DFT results

Hf<sub>3</sub>Mo<sub>3</sub>Sn<sub>2</sub> [R32] by r²SCAN => average volume per atom 18.8 Å³/atom
GaAlN<sub>2</sub> [P3m1], [0001] axis strained uniaxially by +2% by LDA => theoretical minimum direct band gap 2.864 eV
CuGaOSe [P3m1], at the lattice parameters of CuGaOTe by PBEsol => near-Fermi-level density of states (DOS, window half-width ≈ 0.2 eV) 0.455 states/eV per atom
LaSbFe<sub>2</sub>O<sub>6</sub> [R32] by PBE => magnetic moment 0.64 μB/atom
HfZrSiGe [Pm], on the lattice of HfTiSiGe by PBEsol => avg. NN distance r<sub>NN</sub> 2.533 Å, average Zr-site bond length (7 nearest neighbors) 2.713 Å
MgGeN2 [P21/c], +2% biaxial strain in the (010) plane by revTPSS => CBM effective mass 0.23 m₀
Sn2GeSi3N8 [Pm], -1.2% uniaxial strain along [001] by r²SCAN => average volume per atom 12.3 Å³/atom
BSb [P4/nmm] by r²SCAN (remark: doubtful: it includes the strain energy of another functional's geometry) => ΔE<sub>f</sub> 0.94 eV/atom
InB<sub>2</sub>As<sub>2</sub>P [P3m1] by PBEsol => ΔE<sub>f</sub> 0.02 eV/atom
Sc2InN3 [C2/m] by LDA => crystal density 5.997 g/cc, avg. NN distance r<sub>NN</sub> 2.204 Å, unit cell dimension a 10.54 Å, unit-cell parameter b 3.185 Å, c-axis length 9.039 Å, β angle of the conventional unit cell 115.7 °
W4SSe7 [P3m1] by PBE+D3(BJ) => average volume per atom 19.5 Å³/atom
Ga<sub>2</sub>Se<sub>3</sub> [Cc], at the lattice parameters of Ga<sub>2</sub>S<sub>3</sub> by LDA => theoretical bandgap 0.90 eV [experiment: unstrained Ga2Se3 (phase not stated): band gap 1.9 eV]
Ge<sub>3</sub>Si<sub>5</sub> [Pm] by PBE => unit cell dimension a 6.808 Å, unit-cell parameter b 3.939 Å, c-axis length 6.811 Å, crystal density 3.454 g/cc, avg. NN distance r<sub>NN</sub> 2.384 Å, β angle of the conventional unit cell 109.4 °
CsLaAl2Ge2 [Pmm2] by PET-MAD-S 1.6 (machine-learned potential) => ΔE<sub>f</sub> -0.29 eV/atom
TiPdSi<sub>2</sub> [Pmn2<sub>1</sub>] by PBE => largest Ti–ligand distance in the first coordination shell 3.355 Å
ScGaO<sub>3</sub> [R32], +1% biaxial strain parallel to (0001) by PBE => average volume per atom 11.2 Å³/atom